* Ir₂Se₃ (Pbcn), (001) in-plane biaxial strain of +1.5%: PBEsol unit-cell parameter a 9.016 angstrom, lattice parameter b 6.414 angstrom, unit-cell edge length c 6.360 angstrom, crystallographic density Dx 11.22 g/cm^3, ⟨dNN⟩ 2.458 angstrom, shortest Ir–neighbor distance in the first coordination shell 2.442 angstrom
* NbZrGe₂O₈ (P-4m2), P = 4.5 GPa: PBEsol unit-cell parameter a 3.438 angstrom, unit-cell edge length c 10.39 angstrom, crystallographic density Dx 6.183 g/cm^3, ⟨dNN⟩ 1.940 angstrom, shortest O–neighbor distance in the first coordination shell 1.896 angstrom, largest O–ligand distance in the first coordination shell 1.992 angstrom